Within RPBE, a nearest-neighbor V(Al)–Ta(Al) pair in Al (No. 225) (at the global minimum of its migration energy profile) (remark: the same calculation in PBEsol missed its lab check) is found to have a relaxation volume of -6.0 Å3.
The band of the bend of NH bonded to three Ga (2 modes per cell) at the reacting site after the step H2O(g) → OH* + H* (at two bonded surface atoms (bare Ga and bare N)) on clean GaN(10-10) (lateral cell size 1.3 nm²) was studied in PBEsol (remark: not checked against measurements; the product may have lower forms; rough, from few k-points), where its IR intensity per cell summed over both in-plane directions equals 210 km/mol.
Within r²SCAN, a Zn atom (neighbours O at 1.95, 1.99 and 2.00 Å; H at 1.64 and 1.85 Å; nearest metal Zn at 2.80 Å; 1.64 Å from the defect) at an O vacancy holding two H (charge +1; as two H on metals; the missing O was bonded to 1 In and 3 Zn; nearest metals Zn at 1.7 Å, In at 1.9 Å, Zn at 2.2 Å, Zn at 2.7 Å and In at 3.2 Å) in a-In-Zn-O (cation ratio In:Zn = 1:2) (remark: a learned potential made the glass; the isotropic part lacks core polarization; this form is never the stable one in HSE06) is found to have an isotropic part of the ⁶⁷Zn hyperfine interaction of -51.3 MHz, a smallest-magnitude principal value of the ⁶⁷Zn hyperfine tensor of -33.8 MHz, a principal value of A(⁶⁷Zn) with the second-largest magnitude of -49.7 MHz and a ⁶⁷Zn hyperfine principal value (largest in magnitude) of -70.3 MHz.
The etch step (*Si)2(*SiBr)SiBr → the surface without it + SiBr2(g) (SiBr2 leaving, with its neighbour's Br) on Si(100)-(2×1):Br with one Br on each dimer atom (lateral cell area of 1.18 nm²) was studied in r²SCAN+rVV10 (remark: not checked against measurements), where its reaction energy to separated products at the most favorable site found equals 5.60 eV.
An O atom (bonded to 1 Ga and 2 Zn; to 1 In, 1 Ga and 2 Zn without the defect; 2.81 Å from the defect) at interstitial H (charge -1; as a hydroxyl; nearest metals In at 2.4 Å, Zn at 2.5 Å, In at 2.6 Å, Zn at 2.6 Å and Ga at 3.5 Å) in amorphous oxide with a metal composition of In:Ga:Zn = 1:1:4 was studied in LAK on r²SCAN geometries (remark: such values missed their lab check; a learned potential made the glass; it may ionize in a larger cell; metals trap two of the electrons, and in HSE06 such forms are almost never as stable as charge +1), where its nuclear quadrupole coupling constant C_Q of ¹⁷O equals 4.50 MHz.
Within RPBE, Mn_4 cluster on bare TaN(100) with a distorted cubic structure of the substrate (unreacted with the surface) (remark: the same calculation in r2SCAN+rVV10 missed its lab check; rests on an intact structure that is metastable against reacting with the surface; a soft, vacancy-free slab, unlike the real crystal) is found to have an energy of the heaped or upright form less the flat-lying form of 0.34 eV.
Within harmonic transition-state theory on optB88-vdW//rev-vdW-DF2, the elementary step CH3CHC(C)O* + O* → CH2CHC(C)O* + OH* on Ru(10-15) (remark: the same calculation in rev-vdW-DF2 missed its lab check on barriers) is found to have a log10 of the forward reaction rate per site in s⁻¹ at unit coverages and 200 °C of -4.7, a log10 of the forward reaction rate per site in s⁻¹ at unit coverages and 300 °C of -1.7, a log10 of the forward reaction rate per site in s⁻¹ at unit coverages and 400 °C of 0.4 and a log10 of the reverse reaction rate per site in s⁻¹ at unit coverages and 300 °C of -0.4.
polar orthorhombic (Pca21) Hf0.5Zr0.5O2 with Si on 6.25% of the cation sites ((111) film at -2% biaxial strain, one quasi-random Hf15Zr15Si2O64 cell, single domain, axis 1 the long one and 3 along the polarization as counted from fluorite) was studied in PBEsol (remark: not checked against measurements), where its elastic tensor component C44 equals 77 GPa, its elastic tensor component C55 equals 39 GPa and its elastic tensor component C66 equals 98 GPa.
a single Mo adatom on the Cu(100) surface alloy with 25 at.% Co in the outermost layer was studied in PBEsol (remark: the same calculation in r2SCAN+rVV10 missed its lab check on metal adatoms; functionals disagree on its spin; the added element's arrangement is assumed), where its E_ads (vs. isolated atom, negative = bound) equals -4.373 eV.
Within scalar-relativistic MP2, an isolated neutral Cl–Mn atom pair (lowest-energy state found, zero impact parameter, as a function of c.m. collision energy) (remark: not checked against measurements) is found to have a distance of closest approach r0 at E = 10 eV of 1.386 Å, a distance of closest approach r0 at E = 30 eV of 1.173 Å, a distance of closest approach r0 at E = 100 eV of 0.898 Å, a distance of closest approach r0 at E = 300 eV of 0.695 Å, a distance of closest approach r0 at E = 1000 eV of 0.4727 Å and a distance of closest approach r0 at E = 3000 eV of 0.3149 Å.
polar orthorhombic (Pca21) HfO2 with Al on 6.25% of the cation sites and compensating vacancies on 1.56% of the O sites (clamped to the polar phase's (001) plane at -2% biaxial strain, in its own lowest orientation, one quasi-random Hf30Al2O63 cell) was studied in HSE06 on r²SCAN+rVV10 geometries (remark: not checked against measurements), where its ΔE_HOMO relative to the polar Pca2_1 film, aligned at the anions equals -0.11 eV and its CBO with respect to the polar Pca21 film, aligned at the anions equals -0.23 eV.
A C atom (bonded to 3 H and N; one of 2 alike) of intact adsorbed HNMe2 on Mo(110)-(2×1)-O (θ = 1/2, 3-fold hollow sites) (adsorption density 0.89 nm⁻²) was studied in PBEsol ΔSCF on r²SCAN+rVV10 geometries (remark: not checked against measurements), where its core-level C 1s binding-energy shift (relative to C bonded to 3 H and N in gaseous HNMe2, after adding the adsorbate-free surface's work function) equals -0.60 eV.
Ta interstitial in a-TaB2 (initially placed in the largest voids and relaxed, averaged over sites) was studied in RPBE on r²SCAN geometries (remark: the same calculation in r2SCAN missed its lab check; a learned potential made the glass; single hops understate the barrier to diffusion), where its smallest single-jump activation barrier equals 2.99 eV and its insertion energy at the transition state of the easiest hop, with respect to bulk Ta equals 2.95 eV.
a rearranged form of α-cristobalite SiO2(101) with NH2, after replacing 0.6 NH2 per nm² by Cl (lateral cell area of 1.63 nm²) was studied in r²SCAN+rVV10 (remark: the surface is metastable, as it has a lower form), where its broken backbonds per supercell equals 0.0.
ZnBr⁻ formation by electron attachment to gas-phase ZnClBr with loss of a neutral chlorine atom was studied in r²SCAN-D4//ωB97X-D3(BJ) (remark: not checked against measurements), where its thermochemical threshold at 0 K equals 2.21 eV.
Within HSE06 on r²SCAN geometries, an O vacancy (charge +1) in amorphous In-Ga-Zn oxide (In:Ga:Zn = 10:1:1) (remark: not checked against measurements; a learned potential made the glass; such forms are almost never the stable ones; some sites may ionize in a larger cell; some sites ionize in HSE06) is found to have an average overall EPR linewidth (standard deviation) from In, Ga and H hyperfine interactions for 9 sites of 229.7 mT, a minimum standard deviation of the full EPR spectrum due to In, Ga and H hyperfine coupling among 9 sites of 44.7 mT, a highest root-mean-square width of the overall ESR hyperfine envelope from In, Ga and H nuclei among 9 sites of 495.8 mT and a 1σ scatter over 9 sites in the square root of the second central moment of the full ESR spectrum from In, Ga and H hyperfine splittings of 152.7 mT.